8H-ZnS in P6_3mc, no. 186, under 3 GPa by r²SCAN → change in cell volume -3.471 %
hcp Fe, ε_biax = -1.5% in the (11-20) plane by PET-OMat-S (machine-learned potential) → strain energy per atom 6.770 meV atom⁻¹, mean in-plane stress (negative in compression) -7.745 GPa
Pb2SnBr6 in R-3m by HSE06 → calculated band gap 2.8 eV
Zn2Cd4SeTe5 in P3m1, no. 156, ε_biax = +3% in the (0001) plane by r²SCAN → calculated band gap 0.9 eV